WMoTe3Se in P3m1; r2SCAN+rVV10 shifted to the HSE06 gap; index of refraction at 589 nm for light polarized perpendicular to the c-axis: 4.97; refractive index along the c axis at 589 nm: 3.99
Cd3NpO6 in R-3; r2SCAN shifted to the HSE06 gap; index of refraction at 589 nm for light polarized perpendicular to the c-axis: 2.16; refractive index along the c axis at 589 nm: 2.14